Computed values

Ba5In [P4/mmm] (+1.2% biaxial strain in the (100) plane) was studied in HSE12, where its calculated band gap equals 0.00 eV.

At₂HSc [P6₃/mmc, no. 194] was studied in HSE06+D3, where its calculated band gap equals 2.57 eV.

Within r2SCAN0, AsIn₆P₄Sb [Cm, no. 8] (biaxial ε_∥ = -3%, (010) plane) is found to have a calculated band gap of 1.49 eV.

rutile O₂Sn (biaxial ε_∥ = -2%, (110) plane) was studied in HSE06, where its calculated band gap equals 3.23 eV. Experimentally, unstrained O2Sn (P42/mnm) has a band gap of 3.6 eV (bulk).

Br₄I₂Rb₂V [C2/m, no. 12] was studied in r²SCAN, where its calculated band gap equals 0.35 eV.

Within HSE06, CsHNaP [P3m1, no. 156] is found to have a calculated band gap of 1.84 eV.

Within HISS, the Ir-Al compound IrAl₅ [Pmmm, no. 47] (biaxial ε_∥ = +0.8%, (010) plane) is found to have a calculated band gap of 0.00 eV.

Ge₃PbSi [Imm2, no. 44] (uniaxially strained by +1.5% along [010]) was studied in HSE06, where its calculated band gap equals 0.00 eV.

ordered TaAs₁.₂₅P₀.₇₅ [P1, no. 1] was studied in SCAN, where its calculated band gap equals 0.00 eV.

Within HISS+SOC, AlIn₃N₃P [P3m1, no. 156] is found to have a calculated band gap of 0.00 eV.

the Ni-Sn compound NiSn [P6₃/mmc, no. 194] (cell parameters taken from PtSn) was studied in BLYP, where its calculated band gap equals 0.00 eV.

ordered Mg₀.₄Cd₀.₄Hg₀.₂Te [Imm2, no. 44] was studied in r²SCAN, where its calculated band gap equals 1.45 eV.

Within r²SCAN, the Ti-Ru-Al compound TiRuAl₂ [I4̄m2, no. 119] is found to have a calculated band gap of 0.62 eV.

the barium lanthanum zirconium oxide Ba₂LaZrO₆ [C2/m, no. 12] (at 4 GPa) was studied in r²SCAN, where its calculated band gap equals 0.00 eV.

the calcium gold silicide Ca₂Au₃Si [R3̄m, no. 166] was studied in PBEsol, where its calculated band gap equals 0.00 eV.

Within EV93, I₂O₂Pb₂Sr [C2/m, no. 12] ((001) biaxial strain, ε_∥ = +3%, ε_⊥ = 0) is found to have a calculated band gap of 2.83 eV.

Within HSE06, Al₄As₂InN₃ [I4̄m2, no. 119] is found to have a calculated band gap of 0.00 eV.

ordered Mg₀.₅Cd₀.₅Se [P4/mmm, no. 123] was studied in HSE06, where its calculated band gap equals 0.38 eV.

Within HLE16, the lanthanum silver oxide LaAgO₃ [Ama2, no. 40] (cell parameters taken from LaCuO₃) is found to have a calculated band gap of 1.34 eV.

Within N12-SX, ordered ZrHfSi₀.₂₅Ge₀.₇₅ [I4mm, no. 107] is found to have a calculated band gap of 0.00 eV.

Within vdW-DF3-opt2, Al4TeSeS2 [R3m] is found to have a calculated band gap of 0.55 eV.

Within LDA, In3Al2N5 [I-4m2] is found to have a calculated band gap of 0.61 eV. In experiments on Al0.40In0.60N (alloy, P63mc), the optical gap is 2.3 eV (film, 298 K, apparent gap, high residual carrier concentration, optical transmittance).

Within DD-RSH-CAM, Al₂BP₃ [P3m1, no. 156] (uniaxially strained by +3% along [0001]) is found to have a calculated band gap of 1.58 eV.

ZrPtSSe3 [P3m1] (+1.5% biaxial strain in the (0001) plane) was studied in HSE06+D3(BJ), where its calculated band gap equals 0.19 eV.

the Ni-Au compound NiAu₃ [P4/mmm, no. 123] (biaxial ε_∥ = -1.5%, (001) plane) was studied in HSE06, where its calculated band gap equals 0.00 eV.

Within r2SCAN0, Ni₂O₄Si spinel ((111) biaxial strain, ε_∥ = +3%, ε_⊥ = 0) is found to have a calculated band gap of 6.08 eV.

Within evGW@r2SCAN, ordered SbSeBr₀.₂₅Cl₀.₇₅ [P3m1, no. 156] is found to have a calculated band gap of 1.61 eV.

Within evGW@r2SCAN, AgCl₄Cs₂F₂Tl [I4/mmm, no. 139] is found to have a calculated band gap of 2.39 eV.

Within HSE06, Al₃As₄In₃Sb₂ [P3m1, no. 156] is found to have a calculated band gap of 0.86 eV.

Within GW (G0W0 from HSE06), ScTaO4 [P21/c] is found to have a calculated band gap of 4.58 eV.

Within r²SCAN, ordered In₀.₇₅Al₀.₂₅Sb₀.₅As₀.₅ [R3m, no. 160] (biaxial ε_∥ = -2.4%, (0001) plane) is found to have a calculated band gap of 0.00 eV.

Within DD-r2SCANH, Na2TaBiO6 [R3] (+1.6% biaxial strain in the (0001) plane, other dimensions held) is found to have a calculated band gap of 2.92 eV.